Computed values

We ran DFT-r2SCAN on ordered PtIn₀.₅Al₀.₅ [Pmmm] and found that its principal EFG component V_zz at the Pt site is -10.8 ×10²¹ V/m² and its asymmetry parameter of the electric field gradient at Pt is 0.88. We ran DFT-r2SCAN on NbNiRhIr [Pmmm] and found that its principal EFG component V_zz at the Ir site is 11.5 ×10²¹ V/m² and its asymmetry parameter of the electric field gradient at Ir is 0.54. When AuGaTe2 [Pna21] is calculated with r2SCAN+rVV10, the principal EFG component V_zz at the Au site is -7.13 ×10²¹ V/m², the asymmetry parameter of the electric field gradient at Au is 0.63, the magnitude of the Au quadrupole coupling constant is 94.2 MHz and the max. NQR freq. (Au) is 50.1 MHz. We ran DFT-r2SCAN on intermetallic BaPtAuSn₂ [P4/nmm] and found that its principal EFG component V_zz at the Au site is -1.93 ×10²¹ V/m², its asymmetry parameter of the electric field gradient at Au is 0.00, its magnitude of the Au quadrupole coupling constant is 25.6 MHz and its max. NQR freq. (Au) is 12.8 MHz. We ran DFT-r2SCAN on intermetallic Ni₅Pt [Cm] and found that its principal EFG component V_zz at the Pt site is -9.09 ×10²¹ V/m² and its asymmetry parameter of the electric field gradient at Pt is 0.20. When Ti4AuSiC2 [P-6m2] is calculated with DFT-r2SCAN, the principal EFG component V_zz at the Au site is -34.7 ×10²¹ V/m², the asymmetry parameter of the electric field gradient at Au is 0.00, the magnitude of the Au quadrupole coupling constant is 458 MHz and the max. NQR freq. (Au) is 229 MHz. When manganese platinum antimonide (MnPt₃Sb₈) [R3̄] is calculated with DFT-r2SCAN, the principal EFG component V_zz at the Pt site is -5.65 ×10²¹ V/m² and the asymmetry parameter of the electric field gradient at Pt is 0.47. When intermetallic Mg₆AuIn [P6̄m2] is calculated with DFT-r2SCAN, the principal EFG component V_zz at the Au site is -4.13 ×10²¹ V/m², the asymmetry parameter of the electric field gradient at Au is 0.00, the magnitude of the Au quadrupole coupling constant is 54.6 MHz and the max. NQR freq. (Au) is 27.3 MHz. We ran DFT-r2SCAN on Rh2IrO6 [P42/mnm] and found that its principal EFG component V_zz at the Ir site is -23.8 ×10²¹ V/m², its asymmetry parameter of the electric field gradient at Ir is 0.13, its magnitude of the Ir quadrupole coupling constant is 470 MHz and its max. NQR freq. (Ir) is 236 MHz. When intermetallic Ca₂PdAuAl₄ [Amm2] is calculated with DFT-r2SCAN, the principal EFG component V_zz at the Au site is -12.5 ×10²¹ V/m² and the asymmetry parameter of the electric field gradient at Au is 0.52. When intermetallic Sc₃ZrIr [C2/m] is calculated with DFT-r2SCAN, the principal EFG component V_zz at the Ir site is 9.20 ×10²¹ V/m² and the asymmetry parameter of the electric field gradient at Ir is 0.92. We ran DFT-r2SCAN on intermetallic HfFeIr [Imma] and found that its principal EFG component V_zz at the Hf site is -1.35 ×10²¹ V/m², its asymmetry parameter of the electric field gradient at Hf is 0.01, its magnitude of the Hf quadrupole coupling constant is 110 MHz, its max. NQR freq. (Hf) is 23.6 MHz and its asymmetry parameter of the electric field gradient at Fe is 0.13. We ran r2SCAN+rVV10 on BaYAuTeSe₂ [Cmcm] and found that its principal EFG component V_zz at the Au site is 6.69 ×10²¹ V/m², its asymmetry parameter of the electric field gradient at Au is 0.54, its magnitude of the Au quadrupole coupling constant is 88.4 MHz and its max. NQR freq. (Au) is 46.3 MHz. When intermetallic HfRhPtAu [I4̄m2] is calculated with DFT-r2SCAN, the principal EFG component V_zz at the Pt site is 15.3 ×10²¹ V/m², the asymmetry parameter of the electric field gradient at Pt is 0.00, the principal EFG component V_zz at the Au site is -20.9 ×10²¹ V/m², the asymmetry parameter of the electric field gradient at Au is 0.00, the magnitude of the Au quadrupole coupling constant is 276 MHz and the max. NQR freq. (Au) is 138 MHz. We ran r2SCAN+rVV10 on lanthanum iridium palladium telluride (La₈Ir₃PdTe₄) [R3̄m] and found that its principal EFG component V_zz at the Ir site is -8.46 ×10²¹ V/m², its asymmetry parameter of the electric field gradient at Ir is 0.27, its magnitude of the Ir quadrupole coupling constant is 167 MHz and its max. NQR freq. (Ir) is 84.5 MHz. When intermetallic Ca₂PdPtZn [Imm2] is calculated with DFT-r2SCAN, the principal EFG component V_zz at the Pt site is -31.0 ×10²¹ V/m² and the asymmetry parameter of the electric field gradient at Pt is 0.87. We ran DFT-r2SCAN on Li₂Sc₂IrPdSn₂ [P4̄m2] and found that its principal EFG component V_zz at the Ir site is 2.06 ×10²¹ V/m² and its asymmetry parameter of the electric field gradient at Ir is 0.00. We ran DFT-r2SCAN on intermetallic Zr₂IrPt [Pmc2₁] and found that its principal EFG component V_zz at the Ir site is 17.2 ×10²¹ V/m², its asymmetry parameter of the electric field gradient at Ir is 0.02, its magnitude of the Ir quadrupole coupling constant is 339 MHz, its max. NQR freq. (Ir) is 170 MHz, its principal EFG component V_zz at the Pt site is 23.9 ×10²¹ V/m² and its asymmetry parameter of the electric field gradient at Pt is 0.13. When Ag₂AuSiSe₄ [I4̄2m] is calculated with r2SCAN+rVV10, the principal EFG component V_zz at the Au site is 11.5 ×10²¹ V/m², the asymmetry parameter of the electric field gradient at Au is 0.00, the magnitude of the Au quadrupole coupling constant is 153 MHz and the max. NQR freq. (Au) is 76.4 MHz. When Ba3Ag9Au2 [Immm] is calculated with DFT-r2SCAN, the principal EFG component V_zz at the Au site is 18.5 ×10²¹ V/m², the asymmetry parameter of the electric field gradient at Au is 0.14, the magnitude of the Au quadrupole coupling constant is 244 MHz and the max. NQR freq. (Au) is 122 MHz. We ran r2SCAN+rVV10 on Ba2AuS3 [Immm] and found that its principal EFG component V_zz at the Au site is 31.3 ×10²¹ V/m² and its asymmetry parameter of the electric field gradient at Au is 0.59. We ran r2SCAN+rVV10 on rubidium thallium mercury bromide (RbTlHg₂Br₆) [C2/c] and found that its principal EFG component V_zz at the Hg site is 36.6 ×10²¹ V/m², its asymmetry parameter of the electric field gradient at Hg is 0.64, its magnitude of the Hg quadrupole coupling constant is 343 MHz and its max. NQR freq. (Hg) is 183 MHz. When yttrium platinum germanide (Y₄PtGe₈) [Pmm2] is calculated with DFT-r2SCAN, the principal EFG component V_zz at the Pt site is 2.46 ×10²¹ V/m² and the asymmetry parameter of the electric field gradient at Pt is 0.61. We ran DFT-r2SCAN on intermetallic RuIr₃ [Pm3̄m] and found that its principal EFG component V_zz at the Ir site is 0.38 ×10²¹ V/m², its asymmetry parameter of the electric field gradient at Ir is 0.00, its magnitude of the Ir quadrupole coupling constant is 7.58 MHz and its max. NQR freq. (Ir) is 3.79 MHz. When SrIrPdSn2 [P4/nmm] is calculated with DFT-r2SCAN, the principal EFG component V_zz at the Ir site is -1.98 ×10²¹ V/m² and the asymmetry parameter of the electric field gradient at Ir is 0.00. When intermetallic Fe₃Pt [Pmmm] is calculated with DFT-r2SCAN, the principal EFG component V_zz at the Pt site is 6.88 ×10²¹ V/m² and the asymmetry parameter of the electric field gradient at Pt is 0.36. We ran DFT-r2SCAN on Ba6AuGa2N [P21/c] and found that its principal EFG component V_zz at the Au site is 4.63 ×10²¹ V/m², its asymmetry parameter of the electric field gradient at Au is 0.53, its magnitude of the Au quadrupole coupling constant is 61.3 MHz and its max. NQR freq. (Au) is 32.1 MHz. When intermetallic Ba₅Hg [C2/m] is calculated with DFT-r2SCAN, the principal EFG component V_zz at the Hg site is -8.22 ×10²¹ V/m², the asymmetry parameter of the electric field gradient at Hg is 0.51, the magnitude of the Hg quadrupole coupling constant is 76.9 MHz and the max. NQR freq. (Hg) is 40.1 MHz. We ran r2SCAN+rVV10 on HgTaS2 [R-3m] and found that its principal EFG component V_zz at the Hg site is 7.68 ×10²¹ V/m², its asymmetry parameter of the electric field gradient at Hg is 0.00, its magnitude of the Hg quadrupole coupling constant is 71.9 MHz and its max. NQR freq. (Hg) is 35.9 MHz. When IrTe₆Cl₃ [R3̄c] is calculated with r2SCAN+rVV10, the principal EFG component V_zz at the Ir site is -3.63 ×10²¹ V/m², the asymmetry parameter of the electric field gradient at Ir is 0.00, the magnitude of the Ir quadrupole coupling constant is 71.7 MHz and the max. NQR freq. (Ir) is 35.9 MHz. When intermetallic MnPt₄Zn₃ [I4/mmm] is calculated with DFT-r2SCAN, the principal EFG component V_zz at the Pt site is 18.0 ×10²¹ V/m² and the asymmetry parameter of the electric field gradient at Pt is 0.28. We ran DFT-r2SCAN on intermetallic MoCr₂Pt₉ [P4/mmm] and found that its principal EFG component V_zz at the Mo site is -0.33 ×10²¹ V/m², its magnitude of the Mo quadrupole coupling constant is 0.174 MHz and its max. NQR freq. (Mo) is 0.052 MHz.